Crystal & Case & Method & Remark & E_ads for reactive adsorption from the gas phase (negative if exothermic) [eV] \\
\hline
Hf(NMe2)4 adsorbed on AlN(10-10), with one OH on each top Al and one H on each top N & coverage 1.08 per nm², reacted: split into HfC6H18N3 (on O) and C2H7N (with H from the surface, unbound), 1 Hf-N bond opened & r²SCAN+rVV10 & not checked against measurements; the surface is metastable, as it has a lower form; other products may be lower & -2.54 \\
SiH2Cl2 adsorbed on bare WC(0001), ending in W & coverage 1.14 per nm², reacted: split into SiH2 (on W) and 2 × Cl (on W), 2 Si-Cl bonds opened & r²SCAN+rVV10 & this method missed its lab check; other products may be lower & -4.76 \\
hexafluoroacetylacetone (enol) adsorbed on Si(110), with one H on each top Si atom & coverage 0.80 per nm², reacted: C5H3O2F6 (with H from the surface, on Si) & HSE06-D3//r²SCAN+rVV10 & not checked against measurements; other products may be lower & -1.55 \\
N2O adsorbed on bare Ti-terminated TiN(111) & coverage 1.08 per nm², reacted: split into N2 (on Ti) and O (on Ti), 1 N-O bond opened & vdW-DF2 & the same calculation in r2SCAN+rVV10 missed its lab check; other products may be lower & -9.15 \\
Si2Cl6/GaN(10-10), clean surface & coverage 1.01 per nm², reacted: split into Si2Cl4 (on Ga and N) and 2 × Cl (on Ga), 2 Si-Cl bonds opened & ωB97M-V//r²SCAN+rVV10 & not checked against measurements; other products may be lower & -5.55 \\
Hf(NEtMe)4 adsorbed on hydroxylated bixbyite In2O3(111), with 3.4 bridging OH per nm² & coverage 0.56 per nm², reacted: HfC12H33N4 (with H from the surface, on O) & r²SCAN+rVV10 & not checked against measurements; other products may be lower & -2.21 \\
Ta(NMe2)5 adsorbed on hydroxylated wurtzite ZnO(10-10), with 3.0 terminal OH, 3.0 bridging OH and 3.0 H2O per nm² & coverage 0.75 per nm², reacted: TaC10H31N5 (with H from the surface, on O) & HSE06-D3//r²SCAN+rVV10 & not checked against measurements; other products may be lower & -1.94 \\
HBr adsorbed on bare RuO2(110) & coverage 0.85 per nm², reacted: split into Br (on Ru) and H (on O), 1 Br-H bond opened & RPBE & the same calculation in r2SCAN+rVV10 missed its lab check; the slab's magnetism is unchecked & -1.56 \\
BCl3 adsorption on the pristine 2×1 diamond(100) surface with symmetric dimers & coverage 0.99 per nm², reacted: split into BCl2 (on C) and Cl (on C), 1 B-Cl bond opened & r²SCAN+rVV10 & this method missed its lab check; other products may be lower & -2.79 \\
SiHMe3 adsorbed on bare hexagonal La2O3(0001) & coverage 0.83 per nm², reacted: split into SiC3H9 (on O) and H (on La), 1 Si-H bond opened & RPBE-D3//r²SCAN+rVV10 & not checked against measurements; other products may be lower & -0.37 \\
SiHCl3 adsorbed on hydroxylated β-Ga2O3(010) with 5.8 terminal OH and 5.8 bridging OH per nm² & coverage 0.73 per nm², reacted: split into SiHCl2 (on O) and Cl (on Ga), 1 Si-Cl bond opened & rev-vdW-DF2//r²SCAN+rVV10 & not checked against measurements; other products may be lower & -1.36 \\
SiMe3Cl adsorbed on bare 4H-SiC(11-20) & coverage 0.93 per nm², reacted: split into SiC2H6Cl (on C and Si) and CH3 (on Si), 1 Si-C bond opened & HSE06-D3//r²SCAN+rVV10 & the same calculation in r2SCAN+rVV10 missed its lab check; other products may be lower & -3.54 \\
SF6 adsorbed on bare GaAs(110) & coverage 0.74 per nm², reacted: split into SF3 (unbound) and 3 × F (on Ga), 3 S-F bonds opened & ωB97M-V//r²SCAN+rVV10 & the same calculation in r2SCAN+rVV10 missed its lab check; other products may be lower & -2.47 \\
Cl2 adsorbed on bare In0.5Ga0.5As(110) & coverage 0.69 per nm², reacted: split into Cl (on In) and Cl (on As), 1 Cl-Cl bond opened & r²SCAN+rVV10 & this method missed its lab check; the alloy is an ordered stand-in; other products may be lower & -3.37 \\
SiH3(NMe2) adsorbed on zinc-blende ZnS(110), with one H2S for each top Zn, a third of them split into SH and H & coverage 0.82 per nm², reacted: SiC2H10N (with H from the surface, unbound) & RPBE-D3//r²SCAN+rVV10 & not checked against measurements; the surface is metastable, as it has a lower form; other products may be lower & -0.74 \\
SiMe3(OH) adsorbed on bare monoclinic HfO2(-111) & coverage 0.76 per nm², reacted: split into SiC3H9O (on Hf) and H (on O), 1 O-H bond opened & rev-vdW-DF2//r²SCAN+rVV10 & not checked against measurements; other products may be lower & -1.92 \\